We ran rMS-RPBEl on Cs₂MnF₂Cl₄ in I4/mmm (remark: doubtful) and found that its hole mass (harmonic mean over directions) is 3.059 m_e. We ran DFT-LDA on BaCaW₂O₈ in I4̄ (remark: doubtful) and found that its hole mass (harmonic mean over directions) is 2.252 m_e. When Li₂Be₂PAs in P6̄m2 is calculated with N12, the hole mass (harmonic mean over directions) is 0.373 m_e, the shear modulus (Hill average) is 45.90 GPa, the Young's modulus (Hill average) is 107.8 GPa, the elastic constant C11 is 221.2 GPa and the elastic constant C12 is 53.40 GPa. When Bi₂Sb₄O₈S in P1̄ is calculated with DFT-LDA, the hole mass (harmonic mean over directions) is 0.906 m_e. When BeZnCd₄Se₆ in Cm is calculated with r2SCAN meta-GGA, the hole mass (harmonic mean over directions) is 0.332 m_e. We ran r2SCAN+rVV10 on BiSnSbTe4 in R3m and found that its hole mass (harmonic mean over directions) is 0.119 m_e. We ran r2SCAN meta-GGA on Ba₂LuAgO₄ in P4/mmm and found that its hole mass (harmonic mean over directions) is 0.855 m_e. When PbCd₃TeSSe₂ in Cm is calculated with GGA-PBEsol (remark: doubtful), the hole mass (harmonic mean over directions) is 0.690 m_e.